Simulation summary

Crystal & Space group & System & measured & Functional & Remark & Result \\
\hline
TiMo & No. 59 & - & - & WC & - & calculated band gap 0.0 eV \\
Co2AgAl & P-6m2 & (11-20) surface, 5.3 Å film & - & r2SCAN & - & avg. NN distance r$_{NN}$ 2.447 Å; film thickness (nucleus to nucleus) 4.323 Å; shortest interatomic distance 2.356 Å \\
MgAu$_{4}$Zn$_{2}$Al & No. 166 & - & - & r2SCAN & - & average DOS within approximately ±0.4 eV of the Fermi level 0.246 states/eV per atom \\
LaPtPdIn & No. 160 & - & - & r2SCAN+SOC & - & average DOS within approximately ±0.2 eV of the Fermi level 0.498 states/eV per atom; average electron speed at the Fermi level 5.581 10⁵ m/s \\
Ca$_{2}$Pd$_{6}$Ga & No. 12 & - & - & MS-PBEl & doubtful: it includes the strain energy of another functional's geometry & ΔE$_{f}$ -0.6 eV atom⁻¹ \\
RbLiCd3O4 & Cm & (010) surface, 7.3 Å film & - & HSE06 & - & calculated E$_{g}$^dir 2.268 eV \\
NaBH$_{3}$ & No. 2 & (010) surface, 12.7-Å-thick slab & - & PBEsol & - & VBM depth below vacuum 4.8 eV \\
Y$_{4}$RuCu$_{2}$Zn & No. 166 & (11$\bar{2}$0) surface, 9.7-Å-thick slab & - & r2SCAN & - & surface energy 1.2 J/m^2 \\
Cs$_{2}$GeI$_{4}$ & No. 139 & neutral iodine antisite on the germanium site (IGe), supercell size: 35 atoms, reference: pure elements & - & PET-OMat-S+D3(BJ) (machine-learned potential) & - & energy of formation 1.6 eV \\
Sr$_{2}$Cu$_{2}$Zn & No. 71 & - & - & r2SCAN+SOC & doubtful: it includes the strain energy of another functional's geometry & ΔE$_{f}$ -0.1 eV atom⁻¹ \\
SrRh$_{6}$GeAs$_{3}$ & No. 187 & - & - & revTPSS & - & average DOS within approximately ±0.4 eV of the Fermi level 0.467 states/eV per atom \\
SrPt2ZnIn & I-4m2 & Cd substituting for Zn, 1 in 5 & - & PBEsol & - & average DOS within approximately ±0.4 eV of the Fermi level 0.431 states/eV per atom \\
WO3 & P-421m & Sn substituting for W, 1 in 8 & - & r2SCAN & - & unit-cell edge length a 7.650 Å; avg. dopant–NN distance (6 neighbors) 2.015 Å \\
CsAcSSe & No. 160 & (11$\bar{2}$0) surface, 8.9-Å-thick slab & - & PBEsol & - & electron affinity 1.8 eV \\
Tl$_{2}$Cu$_{2}$SnSe$_{4}$ & No. 42 & (110) surface, 12.0-Å-thick slab & - & PBEsol & - & calculated E$_{g}$^dir 0.619 eV \\
In$_{3}$GaAl$_{2}$Te$_{6}$ & No. 8 & - & - & r2SCAN+D3(BJ) & - & harmonic mean of the directional hole effective masses 0.469 m₀; energy of mixing ΔE$_{mix}$ (reference states: Ga$_{2}$AlTe$_{3}$ and In$_{2}$AlTe$_{3}$, both in space group C2/m) 9.090 meV per atom \\
pyrochlore lanthanum stannate & - & yttrium replacing lanthanum (YLa), 1/8 substitution & undoped La2Sn2O7 (cubic, Fd-3m): optical gap 3.93 eV (hydrothermal powder, 13 nm crystallites, from absorption edge, UV-vis diffuse reflectance) & CAM-B3LYP & - & calculated max. energy gap near E$_{F}$ 7.529 eV; calculated E$_{LUMO}$ − E$_{HOMO}$ 7.529 eV \\
VRu3 & - & (111) film, about 9 Å thick, with Ni for the outermost Ru & - & PBEsol+DMFT & - & calculated band gap 0.0 eV \\
HfZrCN & No. 156 & neutral missing hafnium atom (VHf) (next to 3 C and 3 N), simulation box of 32 atoms & - & OFR2 & - & average DOS within approximately ±0.4 eV of the Fermi level 0.318 states/eV per atom \\
ZrTi$_{2}$Pt$_{9}$ & No. 123 & neutral missing platinum atom (VPt) (site 4 of 4), supercell size: 24 atoms, reference: pure elements & - & SevenNet-l3i5 (machine-learned potential) & - & energy of formation 1.7 eV \\
La$_{2}$Rh$_{2}$Ga & No. 64 & - & - & SevenNet-l3i5 (machine-learned potential) & doubtful: it relaxed to a cell whose proportions differ from the given one's by over 8% & cell volume per atom 22 Å^3/atom \\
FeIr$_{2}$Ni$_{8}$ & No. 12 & (100) surface, 12.3-Å-thick slab & - & r2SCAN & - & avg. NN distance r$_{NN}$ 2.454 Å; film thickness (nucleus to nucleus) 11.54 Å; shortest interatomic distance 2.418 Å \\
Ca$_{6}$S$_{5}$ & No. 12 & nitrogen replacing sulfur (NS) (site 3 of 3), 1/15 substitution & - & r2SCAN & - & calculated max. energy gap near E$_{F}$ 0.949 eV; calculated E$_{LUMO}$ − E$_{HOMO}$ 0.000 eV \\
Rb2NaMgF6 & I4/mmm & Ba substituting for Rb, 1 in 6 & - & r2SCAN & - & substitution energy E$_{sub}$ -7.1 eV \\